DFT results

Cu3TaTeSe3 in R3m was studied in DFT (r2SCAN), where its mean LO phonon frequency ωLO equals 28 meV.

K3SiTe3 in C2/m was studied in r2SCAN+rVV10 and r2SCAN, where its mean LO phonon frequency ωLO equals 17 meV.